{"formula": "gallium orthovanadate", "sg": "Cmcm", "case": "carriers: holes", "xc": "full matrix elements in PBEsol, on HSE06's bands", "μ_p (full-matrix-element calculation) [cm²/(V s)]": 15}
{"formula": "Mg₃Si₅As₆", "sg": "R3", "xc": "r²SCANh", "remark": "without LO-TO splitting", "highest phonon wavenumber at q = 0 (without LO–TO splitting) [cm-1]": 460}
{"formula": "NaInBr₂", "sg": "I4₁/amd", "xc": "r2SCAN meta-GGA", "calculated Kane energy E_P of the lowest direct interband transition [eV]": 1.84}
{"formula": "Cs₄FeRuO₆", "sg": "P2/c", "xc": "r²SCAN+U", "calculated minimum direct band gap [eV]": 0.97, "calculated electronic band gap E_g with SOC included [eV]": 0.87}
{"formula": "Ta₈O", "sg": "I4/mmm", "case": "(101) facet", "xc": "r2SCAN meta-GGA", "work function Φ [eV]": 4.61}
{"formula": "high-temperature tetragonal niobium oxide phosphate", "xc": "HSE06 hybrid DFT", "net spin moment [Bohr magnetons per atom]": 0.00}
{"formula": "Be5Te3Se2", "sg": "I-4m2", "xc": "r2SCAN meta-GGA", "κ_L along the highest-κ direction at room temperature (r2SCAN, BTE) [W m-1 K-1]": 41.85}
{"formula": "BaBi2O4", "sg": "R-3m", "case": "(0001) surface", "xc": "r²SCAN+rVV10", "surface formation energy [J m⁻²]": 0.16}
{"formula": "LuGG garnet", "xc": "r2SCAN meta-GGA", "modulus of elasticity in shear [GPa]": 92, "Young modulus [GPa]": 237}
{"formula": "Pt2Ga2Al", "sg": "P3m1", "case": "(11-20) surface", "xc": "r2SCAN meta-GGA", "surface formation energy [J m⁻²]": 1.23}
{"formula": "orthorhombic LaGaO3", "sg": "Pnma", "xc": "an optimally tuned hybrid (PBE-based, with a spin-orbit correction)", "calculated E_g^dir − E_g (optimally tuned hybrid) [eV]": 0.08}
{"formula": "GaAl2N3", "sg": "Pnnm", "xc": "HSEsol", "heat of formation [eV per atom]": -1.26}
{"formula": "GaSn₂Ge₂", "sg": "I4̄", "case": "start: PBEsol", "xc": "G0W0@PBEsol", "electron lifetime at 2 eV (G0W0 on PBEsol) [fs]": 19.5, "PBEsol+G₀W₀ inelastic mean free path (IMFP) of 2 eV electrons [nm]": 12.0, "inelastic lifetime τ of 2 eV holes from PBEsol-based G0W0 [fs]": 3.3, "inelastic mean free path λ_h for holes at 2 eV from one-shot GW with a PBEsol starting point [nm]": 1.7, "PBEsol+G₀W₀ inelastic mean free path (IMFP) of 5 eV electrons [nm]": 1.7}
{"formula": "CuSb₂", "sg": "Fm3̄m", "xc": "r²SCAN+rVV10", "V/N [Å³/atom]": 23.2}
{"formula": "Zr6NbN8", "sg": "Fm-3m", "xc": "DFT (PBEsol)", "net spin moment [Bohr magnetons per atom]": 0.00}
{"formula": "Ω-U₂Mo", "case": "(101̄1) facet", "xc": "DFT-LDA", "work function Φ [eV]": 4.10}